pristine Ru(0001), surface Ru atom (bonded to 9 Ru, and to O of the adsorbate; level with the adsorbate-free surface's top heavy atom; one of 2 alike) beside intact adsorbed Si(nPr)(OMe)3, coverage 0.63 per nm² | r2SCAN+rVV10 | shortest bond length Ru-Ru: 2.60 Å | longest bond length Ru-Ru: 2.74 Å | bond length Ru-O (to the adsorbate): 2.26 Å